Calculated properties

- Sc5CN4 (I4/m): r2SCAN λ⟨ω²⟩ (r2SCAN, with any SOC correction) 523 meV², Allen–Dynes logarithmic average frequency 43.9 meV
- HKMn2Te2 (P4/mmm, no. 123): r²SCAN+rVV10 average volume per atom 23.4 Å³/atom
- CdO16Sb8Zn3 (P2, no. 3): r²SCAN+rVV10 net magnetic moment μ 0.00 μB/atom
- MoS4W (P-3m1, no. 164): r²SCAN+rVV10 formation energy -0.95 eV/atom
- CaIr4Sb10Sn2 (P1, no. 1): HSE06 calculated minimum direct band gap 0.53 eV
- CsIn2Sb2 (P-3m1, no. 164), (10-11)-oriented surface: r²SCAN+rVV10 surface energy per unit area 0.39 J/m^2
- Cs3NiO3 (P2_1/c, no. 14), temperature: 300: r²SCAN+U four-phonon contribution to the total scattering rate of heat-carrying phonons at 300 K (BTE, r2SCAN+U) 17.0 %, r2SCAN+U BTE phonon MFP at 50% thermal conductivity accumulation at 300 K 4.0 nm
- Cd2OS (I-42d, no. 122): HSE06 average volume per atom 20.3 Å³/atom
- anti-B-sesquioxide-type Mg3N2, (20-1)-oriented surface: r2SCAN surface energy per unit area 0.99 J/m^2
- Co2FeSi (Fm-3m), (211) surface: r2SCAN work function 4.31 eV
- LiMgPt6 (Fm-3m): r2SCAN average volume per atom 14.8 Å³/atom
- Bi2CaHgMg2Na6O12 (P2, no. 3): r2SCAN average volume per atom 12.5 Å³/atom
- AlAsCaO4 (Ccc2, no. 37): r2SCAN average volume per atom 14.1 Å³/atom
- PbPtSe3 (R-3, no. 148): HSE06 calculated E_g 0.60 eV
- Sc2OS (P63/mmc), (20-23) surface: r²SCAN+rVV10 surface energy per unit area 1.31 J/m^2
- modified-fluorite O2Ru: r²SCAN+DMFT at 600 K relative change in resistivity for a tenfold reduction in the assumed scattering rate 70 %
- scheelite-type MoO4Sr (I4_1/a, no. 88): r²SCAN+U shear modulus G 36 GPa, modulus of elasticity in tension 92 GPa [lab value: shear modulus 33 GPa, Young's modulus 87 GPa]
- NdCrOS2 (C2/m): HSE06 (remark: without scattering by spins) a-axis lattice thermal conductivity at 300 K (BTE, HSE06) 7.12 W/m·K, κ_ph,b (300 K, HSE06 BTE) 12.07 W/m·K, κ_L,c (300 K, BTE, HSE06) 6.12 W/m·K, HSE06-BTE average κ_lat at 300 K with no isotope scattering 8.63 W/m·K, maximum directional lattice thermal conductivity κ_lat at T = 300 K (BTE with HSE06 force constants) 12.07 W/m·K
- AsCo7 (Fm-3m, no. 225): r2SCAN shear modulus G 74 GPa, modulus of elasticity in tension 197 GPa
- Li4P2Zn (I2_12_12_1, no. 24): r²SCAN+rVV10 bulk modulus 52 GPa
- PtRuTc6 (P-6m2, no. 187): r2SCAN net magnetic moment μ 0.00 μB/atom
- FeMoO3 (R-3): r²SCAN+U, with HSE06's ε∞ highest zone-centre vibrational frequency including the LO shift 652 cm⁻¹
- B6Be12Ge (P1, no. 1): r2SCAN calculated E_g 0.00 eV
- Ir5Li3NiZn (Cm, no. 8): r2SCAN (remark: the magnetic order is undecided) net magnetic moment μ 0.00 μB/atom